Simulation summary

compound & symmetry & case & theory & remark & result \\
\hline
V_O defect in the interface region of a-La$_{2}$O$_{3}$ on a-HfO$_{2}$ & - & 5.2 Å into the amorphous HfO2 from interface 2, at a site bonded to 3 Hf & HISS & one site in one model; a metastable level in HSE06; includes a wider rearrangement of the stack; not converged with the cell's size; the same calculation in HSE06 missed its lab check & thermodynamic charge-state transition energy (+1/0) measured from the valence band top of amorphous La$_{2}$O$_{3}$ 3.90 eV \\
distorted cubic TaN(100) without adsorbates & - & N atom (bonded to 2 N, and to Ta of the surface) of intact adsorbed benzotriazole, coverage 0.65 per nm² & PBEsol ΔSCF on r2SCAN+rVV10 geometries & not checked against measurements; the thin slab distorts; the surface is metastable, as it has a lower form; the slab is probably too thin, so it may be 0.4 eV off & core-level N 1s binding-energy shift (relative to N bonded to 2 N in gaseous benzotriazole, after adding the adsorbate-free surface's work function) -3.42 eV \\
H/Si$_{0.5}$Ge$_{0.5}$(100)-p(2×2) (buckled dimers) at 3.3 H nm⁻², from the clean surface & - & reaction H(g) → H(surface), 1.23 nm² cell & RPBE//r2SCAN+rVV10 & r2SCAN+rVV10 missed its lab check on metals; one random arrangement of the alloy & mean ΔE$_{rxn}$ from zero up to this coverage -2.86 eV \\
rhombohedral YOF & - & N$_{O}$ & DFT-r2SCAN & this charge state isn't settled & nearest-neighbor N-O distance (charge state +5) 1.26 angstrom; magnitude of the N displacement from its lattice site for defect charge +5 1.42 angstrom; nearest-neighbor N-O distance (charge state +4) 1.35 angstrom; magnitude of the N displacement from its lattice site for defect charge +4 2.48 angstrom; nearest-neighbor N-O distance (charge state +2) 1.40 angstrom; magnitude of the N displacement from its lattice site for defect charge +2 0.49 angstrom \\
monoclinic Ga$_{2}$O$_{3}$ & - & C$_{O}$-Ge$_{Ga}$ complex, charge 0, spin 1/2, on the Ga site with 4 O at a mean 1.84 Å and the O site with 3 Ga at a mean 1.87 Å, about C1 symmetry, nucleus: O with 1 Ge at 1.79 Å and 2 Ga at 1.98 to 2.03 Å, 2.97 Å from the atom with the most spin & r2SCAN on HSE06 geometries & - & Voronoi atomic spin population ρ 0.019 electrons \\
a-Al$_{2}$O$_{3}$/a-In$_{3}$GaZn$_{2}$O$_{8}$ stack & - & O atom (bonded to 1 H at 1.00 Å, 2 In at 2.18 to 2.30 Å and 1 Al at 2.23 Å; bonded to the added H and Al; 6.7 Å into the amorphous In3GaZn2O8 from the interface) at Al on In's site with added H (charge +1; 6.9 Å into the amorphous In3GaZn2O8 from the interface) in a stack & PBEsol ΔSCF on HSE06 geometries & atoms' shifts narrowly missed their lab check; one small model of the interface & O 1s CLS vs. the same atom with the defect absent 1.67 eV; O 1s chemical shift due to initial-state effects, relative to the same atom in the defect-free system 1.06 eV; core-hole screening contribution to the O 1s shift with respect to the same atom in the absence of the defect 0.61 eV \\
amorphous In-Ga-Zn oxide (In:Ga:Zn = 1:1:2) & - & Zn atom (bonded to 4 O; 3.40 Å from the defect) at an O vacancy (charge +2; the missing O was bonded to 2 In and 2 Zn; nearest metals Zn at 2.3 Å, In at 2.3 Å, In at 2.3 Å, Zn at 2.8 Å and Zn at 3.2 Å) & HSE06 on r2SCAN geometries & such values missed their lab check; a learned potential made the glass & ⁶⁷Zn NQCC (C_Q) 28.8 MHz \\
(0001) face of hexagonal-phase La$_{2}$O$_{3}$ after hydroxylation, with OH at an areal density of 10.0 nm⁻² & - & surface O atom (bonded to 2 La, and to Al of the adsorbate; 0.1 Å below the adsorbate-free surface's top heavy atom; one of 2 alike) beside the adsorbed product of the step O-H* + O-AlMeCl* → (O)2AlCl* + CH4 (earlier: AlMe2Cl monomer binds at O-H and loses Me as CH4), coverage 0.83 per nm² & HSE06 ΔSCF on r2SCAN+rVV10 geometries & its lab check passed, but had no case like this; one of several forms of this termination; the surface is metastable, as it has a lower form; the product may have lower forms; a little less sure, as it converged slowly & O 1s binding energy (referenced to the vacuum level of the adsorbate-free surface, calibrated to one measured line) 532.43 eV \\
second intermediate in the aqueous cleavage of the Si-Si bond of SiF3-Si(SiH3)2GeH3 (a cluster model of SiGe) by OH⁻ & - & 3 further explicit waters, etchant at 1 mol/L, associative path; at this point: adduct & ωB97M-V/SMD//B3LYP-D4 & - & Wiberg index of the scissile Si–Si bond to the leaving group 0.73; intrinsic atomic orbital partial charge on the central silicon atom 1.71 e; q$_{IAO}$(leaving Si) -0.24 e \\
rutile SnO$_{2}$ & P4$_{2}$/mnm & Rh$_{Sn}$, charge +1, spin 1, about D2h symmetry, nucleus: Sn with 6 O at 2.05 to 2.14 Å, 3.72 Å from the atom with the most spin, mean of 4 alike & DFT-HSE06 & the isotropic part lacks core polarization & isotropic ¹¹⁹Sn hyperfine coupling constant A$_{iso}$ 26.2 MHz; axial component b of the tin-119 hyperfine tensor (A∥ = A$_{iso}$ + 2b) -0.85 MHz \\
the aqueous reaction H2O2 + Ga(NH2)2(NH3)(NHGa(NH2)2(NH3)) → Ga(NH2)2(NH3)(OOH) + Ga(NH2)3(NH3) & - & undissociated molecules at 1 mol/L in pure water, no explicit solvent & r2SCAN-D4/SMD//B3LYP-D4 & checked against only a few measurements & Gibbs free energy change for the reaction at 25 °C -21.7 kJ mol⁻¹ \\
m-ZrO$_{2}$ & - & C$_{O}$-N$_{O}$ complex, charge 0, spin 1/2, on the O site with 4 Zr at a mean 2.21 Å and the O site with 3 Zr at a mean 2.09 Å, about C1 symmetry, nucleus: Zr with 6 O at 2.07 to 2.31 Å and 1 C at 2.41 Å, 3.69 Å from the atom with the most spin & PBEsol on HSE06 geometries & this charge is never the stable one & Voronoi atomic spin population ρ 0.074 electrons \\